Q: What does r2SCAN+rVV10 give for P-4m2 AlInAs2(001) [zincblende (100)] on P4/nmm PrOBr(001)?
A: The work of separation is 0.417 J/m², the shortest distance across is 3.07 Å and the interface dipole is 0.197 eV.

Task: estimate the r2SCAN+rVV10 result for cubic Na<sub>2</sub>S(111) on top of trigonal CaI<sub>2</sub>(0001).
Answer: work of separation 0.202 J/m², shortest distance across 3.70 Å and interface dipole -0.0923 eV

Q: What does r2SCAN+rVV10 give for hexagonal Ti(10-10) on top of cubic CaS(100) (remark: this method failed a lab check: work of separation)?
A: The work of separation is 1.42 J/m².

Q: What does r2SCAN+rVV10 give for monoclinic Cu<sub>2</sub>SnS<sub>3</sub>(010) on top of α-CaF<sub>2</sub>(110)?
A: The work of separation is 0.773 J/m², the shortest distance across is 2.10 Å and the interface dipole is 2.02 eV.